formula	symmetry	method	remark	mixing energy relative to MgHg2Te3 and MgHg2Se3 in the Imm2 structure [meV per atom]
Hg4Mg2Te5Se	No. 8	DFT (LDA)	doubtful: it includes the strain energy of another functional's geometry	-4.448
Hg4Mg2TeSe5	No. 8	DFT (LDA)	doubtful: it includes the strain energy of another functional's geometry	14.22